First-principles data

When the H–C complex (Hᵢ–C_N) in sinoite (Si₂N₂O) (charge 0, atom: Si with 1 O at 1.63 Å, 2 N at 1.72 to 1.73 Å and 1 C at 1.82 Å, 1.8 Å from the defect) is calculated with DFT-r2SCAN, the ground-state Bader charge of Si is 3.06 e and the defect-induced change in the Bader charge on silicon is -0.07 e.

When a surface Si atom (bonded to H and 2 Si, and to O of the adsorbate; 0.1 Å above the adsorbate-free surface's top heavy atom; one of 2 alike) beside reacted N2O (split into N2 (with no bond to the surface) and O (on Si)) on hydrogen-passivated Si(100)-2×1 surface with a single H on every dimer atom (θ = 0.85 nm⁻²) is calculated with r²SCAN on r²SCAN+rVV10 geometries (remark: other products may be lower), the Bader charge on Si in the ground state is 1.52 e and the Bader atomic charge q(Si) in the core-hole final state, hole charge counted is 0.51 e.

When Ir on the Si site (Ir_Si) in beta-Si₃N₄ (charge +1, atom: Si with 4 N at 1.70 to 1.76 Å, 2.9 Å from the defect) is calculated with DFT-r2SCAN, the ground-state Bader charge of Si is 3.08 e and the defect-induced change in the Bader charge on silicon is 0.00 e.

We ran DFT-r2SCAN on Cl on C's site next to interstitial F in 4H-SiC (space group P63mc) (4H polytype, charge +2, on the C site with 4 Si at 1.89 Å, atom: Si with 1 F at 1.83 Å, 3 C at 1.85 to 1.86 Å and 1 Cl at 2.49 Å, 1.8 Å from the defect) and found that its ground-state Bader charge of Si is 2.74 e and its defect-induced change in the Bader charge on silicon is 0.01 e.

We ran DFT-r2SCAN on the vacancy–S complex (V_Si–S_O) in low quartz (SiO₂) (charge -2, atom: Si with 4 O at 1.64 to 1.90 Å and 1 S at 2.13 Å, 1.8 Å from the defect) and found that its ground-state Bader charge of Si is 3.13 e and its defect-induced change in the Bader charge on silicon is -0.10 e.

When a surface Si atom (bonded to H, 3 Co and 2 Si, and to Al of the adsorbate; level with the adsorbate-free surface's top heavy atom) beside reacted AlH3(NMe3) (split into C3H11AlN (on Co and Si) and H (on Co)) on adsorbate-free (111) surface of CoSi₂ with Si/Co/Si as its top three atomic layers (θ = 0.91 nm⁻²) is calculated with r²SCAN on r²SCAN+rVV10 geometries (remark: other products may be lower), the Bader charge on Si in the ground state is 0.80 e and the Bader atomic charge q(Si) in the core-hole final state, hole charge counted is -0.23 e.

When Si on Sb's site at the intrinsic stacking fault on (111) in GaSb (space group F-43m) (charge -1) is calculated with DFT-r2SCAN, the QTAIM charge of Si in the site adjacent to the fault plane is -0.18 e, the nearest-neighbor distance of Si on the site nearest the fault plane is 2.428 Å, the Bader charge on Si in the bulk-like region far from the fault is -0.18 e and the distance between Si and its closest neighboring atom, far from the fault is 2.426 Å.

When a Si atom (in C3H9Si; bonded to 3 C, and to O of the surface) of the adsorbed product of the step SiMe3(NMe2) → SiMe3* + NMe2* on adsorbate-free hexagonal La₂O₃(0001) (θ = 0.83 nm⁻²) is calculated with r²SCAN on r²SCAN+rVV10 geometries (remark: the product may have lower forms; a little less sure, as it converged slowly), the Bader atomic charge q(Si) in the core-hole final state, hole charge counted is 2.22 e and the adsorbate Bader electron gain in the core-hole state (overstates charge transfer) is 0.28.

When a Si atom (in C4H13NSi2; bonded to N and 3 C) of reacted SiMe3(NHSiMe3) (split into C4H13NSi2 (on Rh) and 2 × CH3 (on Rh)) on pristine Rh(111) (θ = 1.01 nm⁻²) is calculated with r²SCAN on r²SCAN+rVV10 geometries (remark: other products may be lower), the Bader charge on Si in the ground state is 2.85 e.

We ran r²SCAN on r²SCAN+rVV10 geometries on a surface Si atom (bonded to H, 2 Si and 4 Ti; level with the adsorbate-free surface's top heavy atom) beside adsorbed atomic H on bare, unpassivated (001) surface of the C54 polymorph of TiSi₂ (θ = 0.64 nm⁻²) (remark: the thin slab distorts; the surface is metastable, as it has a lower form) and found that its Bader charge on Si in the ground state is -0.04 e and its Bader atomic charge q(Si) in the core-hole final state, hole charge counted is -0.72 e.

We ran r²SCAN on r²SCAN+rVV10 geometries on a Si atom (in C6H16NSi; bonded to 2 H and N, and to O of the surface) of reacted SiH3(NiPr2) (split into C6H16NSi (on Al and O) and H (on Al)) on clean α-Al₂O₃(0001) slab (θ = 0.73 nm⁻²) (remark: other products may be lower) and found that its Bader charge on Si in the ground state is 2.83 e, its Bader atomic charge q(Si) in the core-hole final state, hole charge counted is 2.31 e and its adsorbate Bader electron gain in the core-hole state (overstates charge transfer) is 0.33.

When a Si atom (bonded to 3 H and N; Si-N 1.74 Å) of intact adsorbed trisilylamine on bare non-crystalline InGaZnO₄ (θ = 0.86 nm⁻²) is calculated with r²SCAN on r²SCAN+rVV10 geometries (remark: one small patch, and a learned potential made the glass; at best metastable, as a reacted form is lower), the Bader charge on Si in the ground state is 2.70 e, the Bader atomic charge q(Si) in the core-hole final state, hole charge counted is 1.99 e and the adsorbate Bader electron gain in the core-hole state (overstates charge transfer) is 0.22.

When a Si atom (in C2H6Si; bonded to 2 C, and to 3 Ru of the surface) of the adsorbed product of the step SiMe3* → SiMe2* + Me* (earlier: SiMe3(NMe2) dissociates at its bond to NMe2) on pristine Ru(0001) (θ = 0.99 nm⁻²) is calculated with r²SCAN on r²SCAN+rVV10 geometries (remark: the product may have lower forms), the Bader charge on Si in the ground state is 1.69 e, the Bader atomic charge q(Si) in the core-hole final state, hole charge counted is 0.66 e and the adsorbate Bader electron gain in the core-hole state (overstates charge transfer) is 1.47.

When a Si atom (bonded to 2 Cl, and to 2 Ru of the surface) of intact adsorbed SiCl2 on RuAl(110) (clean surface) (θ = 1.00 nm⁻²) is calculated with r²SCAN on r²SCAN+rVV10 geometries (remark: at best metastable, as a reacted form is lower), the Bader charge on Si in the ground state is 1.58 e, the Bader atomic charge q(Si) in the core-hole final state, hole charge counted is 0.65 e and the adsorbate Bader electron gain in the core-hole state (overstates charge transfer) is 1.50.

When a Si atom (bonded to 3 H and Si; one of 2 alike) of gaseous disilane (Si2H6) (free gas-phase molecule) is calculated with r²SCAN on r²SCAN+rVV10 geometries, the Bader charge on Si in the ground state is 1.85 e and the Bader atomic charge q(Si) in the core-hole final state, hole charge counted is 0.89 e.

When a vacancy of O in ZrSiO4 (space group I41/amd) (charge +2, atom: Si with 4 O at 1.60 to 1.75 Å, 2.5 Å from the defect) is calculated with DFT-r2SCAN, the ground-state Bader charge of Si is 3.16 e and the defect-induced change in the Bader charge on silicon is -0.03 e.

We ran r²SCAN on r²SCAN+rVV10 geometries on a surface Si atom (bonded to 4 Ni and Si, and to O of the adsorbate; 0.1 Å above the adsorbate-free surface's top heavy atom) beside intact adsorbed HCOOH on clean (010)-oriented NiSi surface (Pnma convention, b shorter than a and c) (θ = 0.89 nm⁻²) (remark: the thin slab distorts; the surface is metastable, as it has a lower form) and found that its Bader charge on Si in the ground state is 1.03 e and its Bader atomic charge q(Si) in the core-hole final state, hole charge counted is 0.36 e.